{"formula": "V₆FeNi", "sg": "Pm-3", "case": "Fe-site Ga, substituted fraction x = 1/4", "xc": "revTPSS", "remark": "doubtful: it includes the strain energy of another functional's geometry", "substitution energy [eV]": -0.08}
{"formula": "carborundum", "sg": "P6₃/mmc", "case": "(10-10) facet, 12.4 Å thick", "observed": "SiC (phase not stated): work function 4.4 eV", "xc": "DFT-PBEsol", "work function [eV]": 5.95}
{"formula": "wurtzite MgS", "sg": "P63mc", "case": "(10-10) surface, 10.5 Å film", "xc": "WC", "electron affinity [eV]": 3.33}
{"formula": "bismuth oxysulphide", "sg": "Fmmm", "case": "neutral Bi monovacancy, 25-atom supercell, elemental reference states", "xc": "SevenNet-0+D3(BJ) (machine-learned potential)", "defect formation energy [eV]": 4.86}